Calculated properties

| Compound | Space group | System | Functional | Remark | Result |
|---|---|---|---|---|---|
| NiOF3 | C2/m, no. 12 | uniaxial [010] strain of -1.6% | r²SCAN+rVV10 | doubtful | energy relative to the unstrained cell 1.113 meV/atom |
| ordered Ba1.5Ca0.5Ag2SeTeF2 | I4mm, no. 107 | ε_biax = +2.4% in the (001) plane | r2SCAN | - | energy relative to the unstrained cell 4.193 meV/atom; mean in-plane stress, positive in tension 1.228 GPa |